Simulation summary

With WC, we obtain for copper aluminum silicide (CuAl$_2$Si) (space group P6$_3$/mmc, No. 194) a cell volume per atom of 15.3 A^3/atom.